Task: estimate the DFT-r2SCAN result for an O atom (bonded to 2 Ga and 1 Zn at 1.81 to 1.97 Å) in amorphous InGaZnO<sub>4</sub> with a low mass density of 5.24 g cm⁻³ (quenched structure 8, no defects) (remark: such values missed their lab check; a learned potential made the glass; the sign means little, as η is near 1).
Answer: electric quadrupole coupling constant C_Q of the O-17 nucleus 4.39 MHz and EFG tensor asymmetry 0.90